We ran r²SCAN+rVV10//rev-vdW-DF2 on an adlayer of atomic P on Rh(111) (1.01 nm² cell) (remark: the slab's lower magnetic state isn't used) and found that its mean formation energy per adsorbate (1.0 per nm², against PH3(g) and H2(g)) is -2.42 eV, its mean formation energy per adsorbate (4.0 per nm², against PH3(g) and H2(g)) is -2.37 eV, its mean formation energy per adsorbate (6.0 per nm², against PH3(g) and H2(g)) is -2.30 eV, its mean formation energy per adsorbate (7.9 per nm², against PH3(g) and H2(g)) is -2.13 eV, its mean formation energy per adsorbate (9.9 per nm², against PH3(g) and H2(g)) is -1.82 eV and its mean formation energy per adsorbate (11.9 per nm², against PH3(g) and H2(g)) is -1.51 eV.